crystal	space group	case	functional	remark	result
α-quartz silicon dioxide	-	pair made of Al replacing Si and an O vacancy defect, net spin 0 μB at charge +1 and 1 μB at charge 0, in a metastable form at charge +1	DD-r2SCAN	it has rearranged away from the named sites; one charge is never the lowest (negative U); one vibration describes it poorly; such values missed their lab check	Huang–Rhys factor S for relaxation in charge state +1 from the geometry of charge state 0 100; effective vibrational quantum ħΩ at charge +1 along the generalized coordinate Q between charge states +1 and 0 30 meV; Huang–Rhys factor S for relaxation in charge state 0 from the geometry of charge state +1 110; effective vibrational quantum ħΩ at charge 0 along the generalized coordinate Q between charge states +1 and 0 25 meV; PL FWHM (0 K, hole capture, initial charge 0) 0.67 eV
HfZrO<sub>4</sub> (HZO)	Pc, #7	Rh replacing Hf, net spin 1 μB at charge -2 and 0 μB at charge -3, in a metastable form at charge -3	HISS	a lower electronic state was found; one vibration describes it poorly; such values missed their lab check	Huang–Rhys factor S for relaxation in charge state -2 from the geometry of charge state -3 47; effective vibrational quantum ħΩ at charge -2 along the generalized coordinate Q between charge states -2 and -3 26 meV; Huang–Rhys factor S for relaxation in charge state -3 from the geometry of charge state -2 38; effective vibrational quantum ħΩ at charge -3 along the generalized coordinate Q between charge states -2 and -3 32 meV